Calculated properties

amorphous Ga-Zn oxide (Ga:Zn = 5:1), Ga atom (bonded to 4 O; 3.87 Å from the defect) at an O vacancy with one H 2.1 Å away (charge -1; as H on metal; the missing O was bonded to 3 Ga; the metals nearest to the vacant site are Ga at 1.5 Å, Ga at 1.6 Å, Ga at 2.1 Å, Ga at 3.2 Å and Zn at 3.3 Å) by LAK on r2SCAN geometries (remark: such values missed their lab check; a learned potential made the glass; metals trap two of the electrons) => C_Q(⁷¹Ga) 21.1 MHz